DFT results

Crystal	Symmetry	Method	Result
La2ZnScS5	Cmc21	r²SCAN	elastic stiffness constant C44 30.2 GPa; elastic stiffness constant C55 60.5 GPa; elastic stiffness constant C66 43.5 GPa
PtIr2Ni	P4mm	r²SCAN	elastic stiffness constant C11 544 GPa; elastic stiffness constant C12 158 GPa; elastic stiffness constant C13 203 GPa; elastic stiffness constant C33 369 GPa; elastic stiffness constant C44 176 GPa; elastic stiffness constant C66 141 GPa
Nb6Ba11S28	P1	r2SCAN+rVV10	elastic stiffness constant C45 -0.9 GPa; elastic stiffness constant C46 -0.3 GPa; elastic stiffness constant C56 4.3 GPa
Nb2NiZn	P4/mmm	r²SCAN	elastic stiffness constant C11 223 GPa; elastic stiffness constant C12 166 GPa; elastic stiffness constant C13 135 GPa; elastic stiffness constant C33 249 GPa; elastic stiffness constant C44 114 GPa; elastic stiffness constant C66 17.2 GPa
HfRu2Ge	Fm-3m	r²SCAN	elastic stiffness constant C11 405 GPa; elastic stiffness constant C12 147 GPa; elastic stiffness constant C44 103 GPa
Cu4Dy3Si4	Immm	r²SCAN	elastic stiffness constant C44 73.7 GPa; elastic stiffness constant C55 83.8 GPa; elastic stiffness constant C66 102 GPa
AlZr4	I4/m	r²SCAN	elastic stiffness constant C11 141 GPa; elastic stiffness constant C12 75.3 GPa; elastic stiffness constant C13 76.7 GPa; elastic stiffness constant C33 124 GPa; elastic stiffness constant C44 56.7 GPa; elastic stiffness constant C66 43.9 GPa
Cu11Ba6F34	P-1	r²SCAN	elastic stiffness constant C44 24.9 GPa; elastic stiffness constant C55 23.3 GPa; elastic stiffness constant C66 28.4 GPa; elastic stiffness constant C14 -2.2 GPa; elastic stiffness constant C15 3.6 GPa; elastic stiffness constant C16 -1.8 GPa